[MACE-MPA-0 (machine-learned potential)] NbW₂Mo₃S₆Se₆ [P6̄2m] (remark: doubtful: it includes the strain energy of another functional's geometry): E_f = -0.77 eV atom⁻¹
[PBEsol] SrCaIr₂O₆ [Amm2] (remark: doubtful: it includes the strain energy of another functional's geometry): E_f = -1.76 eV atom⁻¹